crystal & space group & theory & lowest optical-branch frequency at the BZ center (negative for an imaginary mode) [cm^-1] \\
\hline
rhombohedral Br2 Sr2 Te1 & R-3m & vdW-DF-cx & 59.85 \\
cubic methane (CH4) & I-43m & PET-MAD-S 1.6+D3(BJ) (machine-learned potential) & 164.8 \\
Sc2Pd3ZnSi4 & P-4m2 & GGA-PBEsol & 79.85 \\
trigonal sulfur (S) & P3221 & GGA-PBEsol & 111.7 \\